compound, symmetry, functional, ΔHf [eV atom⁻¹]
cubic BaVO3, -, r²SCAN, -2.96
Cs2HgSe2, Pbam, r²SCAN+rVV10, -1.05